First-principles data

Formula	Space group	experiment	Theory	E$_f$ [eV per atom]
SrCaZnP2	Cmc21	-	r²SCAN	-1.17
CuSbF$_7$	Imma	-	r²SCAN	-2.26
LN-type ZnTiO$_3$	-	ZnTiO3 (R-3): formation enthalpy = -309.1 kcal/mol, or -2.681 eV/atom (298 K)	r²SCAN	-2.63
Ag3CrO4F	P-43m	-	r²SCAN	-1.16
PdAsS	P2$_1$3	-	r²SCAN	-0.41
Ag$_4$CuF$_5$	I4/m	-	r²SCAN	-1.27
CsCl-type PbS	-	PbS (Fm-3m): formation enthalpy = -100.4 kJ/mol (298 K)	r²SCAN	-0.40
BaYSi$_4$N$_7$	P6$_3$mc	-	r²SCAN	-1.47
PbTiO3	R-3	PbTiO3 (macedonite, P4mm): formation enthalpy = -1198.7 kJ/mol, or -2.4847 eV/atom (298.15 K)	r2SCAN+rVV10	-2.56
molybdomenite (PbSeO$_3$)	-	formation enthalpy = -532.08 kJ/mol (single crystal, 298 K, solution calorimetry)	r²SCAN	-1.12
ZrS	P4/nmm	-	r²SCAN	-1.66
LuWO$_4$	P2/c	-	r2SCAN+U	-2.95
NdCuOTe	P4/nmm	-	r²SCAN	-1.99
CaC2O2N2	R3c	-	r²SCAN	-1.35
TaRhP	Pnma	-	r²SCAN	-0.86
CuScTe2	R3m	-	r2SCAN+rVV10	-0.92